{"compound": "MgInAlO4", "space_group": "R3m", "method": "PBE", "enthalpy of formation [eV atom⁻¹]": -2.4}
{"compound": "InSbTe3", "space_group": "R3m", "system": "sheet, 1 monolayer", "method": "optB88-vdW", "remark": "doubtful: it includes the strain energy of another functional's geometry", "enthalpy of formation [eV atom⁻¹]": -0.1}
{"compound": "CSi7", "space_group": "R3m", "method": "PET-OMat-S (machine-learned potential)", "enthalpy of formation [eV atom⁻¹]": 0.2}
{"compound": "Ca2SnGe", "space_group": "Amm2", "method": "PBE", "enthalpy of formation [eV atom⁻¹]": -0.6}
{"compound": "AlGaPAs", "space_group": "Cm", "method": "PBE", "enthalpy of formation [eV atom⁻¹]": -0.5}
{"compound": "Ge3Si2C3", "space_group": "P3m1", "method": "PBE", "enthalpy of formation [eV atom⁻¹]": 0.4}
{"compound": "Au4Pb2AsP2Sb", "space_group": "Cm", "method": "PBEsol", "enthalpy of formation [eV atom⁻¹]": 0.0}
{"compound": "AlBiO3", "space_group": "R-3", "method": "r2SCAN", "enthalpy of formation [eV atom⁻¹]": -2.3}
{"compound": "ZnHg3Cd4Te8", "space_group": "C2", "method": "PBEsol+D3(BJ)", "remark": "doubtful: it includes the strain energy of another functional's geometry", "enthalpy of formation [eV atom⁻¹]": -0.1}
{"compound": "W5S4Se2Te4", "space_group": "Cm", "method": "LDA", "remark": "doubtful: it includes the strain energy of another functional's geometry", "enthalpy of formation [eV atom⁻¹]": -0.6}
{"compound": "Ag2S", "space_group": "P43212", "experimental value": "Ag2S (P21/c): formation enthalpy = -32.6 kJ/mol", "method": "r2SCAN", "enthalpy of formation [eV atom⁻¹]": -0.1}
{"compound": "MgZn5O6", "space_group": "Cm", "method": "AM05", "enthalpy of formation [eV atom⁻¹]": -1.7}